Formula, Symmetry, System, Method, Remark, Result, lab value
amorphous indium-gallium oxide (1:2 In:Ga), -, "O atom (bonded to 1 In and 2 Ga; 3.08 Å from the defect) at interstitial H (charge -1; as a hydroxyl; nearest metals Ga at 2.3 Å, Ga at 2.6 Å, Ga at 2.7 Å, In at 2.8 Å and Ga at 3.1 Å)", HSE06 on r2SCAN geometries, "such values missed their lab check; a learned potential made the glass; metals trap two of the electrons, and in HSE06 such forms are almost never as stable as charge +1; includes a lasting rearrangement of the glass", ¹⁷O quadrupolar coupling constant C_Q 5.34 MHz, -
bare Rh(111), -, "surface Rh atom (bonded to 9 Rh, and to Br of the adsorbate; level with the adsorbate-free surface's top heavy atom; one of 3 alike) beside reacted HBr (split into Br (on Rh) and H (on Rh)), coverage 1.01 per nm²", RPBE ΔSCF on r2SCAN+rVV10 geometries, other products may be lower, "Rh 3d5/2 BE (vs. E_F, one-point calibration to experiment) 306.88 eV; XPS chemical shift of Rh 3d5/2 from the substrate component -0.34 eV", -
molybdenum(750) surface, #229, "non-reconstructed, misoriented from the (110) plane", LDA on rescaled PBEsol geometries, not checked against measurements, WF 4.6 eV, "Mo (bcc, Im-3m): work function = 4.3 eV (approximate)"
"interstitial F in a stack of amorphous SiO2 sandwiched between W(110) electrodes, with an excess of 1.8 O per nm²", -, "interface #1, 1.6 Å from the electrode's outermost atomic layer, 8.8×10¹³/cm²", LAK, one site in one model; not checked against measurements, "E^f at E_F of the metal electrode, vs. F2 molecules -4.05 eV", -